1. Cu2HgSiSe4 (Pmn21), holes: HSE06 + SOC S (600 K, doping 1e+18 cm⁻³) 613 μV/K, S (600 K, doping 1e+19 cm⁻³) 417 μV/K, S (600 K, doping 1e+20 cm⁻³) 236 μV/K, S (600 K, doping 1e+21 cm⁻³) 98 μV/K